{"compound": "rhombohedral Fe3Co3Ni(11-20)", "space_group": "R3m", "system": "6.2 Å thin film", "method": "DFT-PBEsol", "vacuum work function [eV]": 4.38}
{"compound": "cubic BeZn3S4", "space_group": "P-43m", "method": "DFT (LDA)", "enthalpy of formation [eV per atom]": -0.97}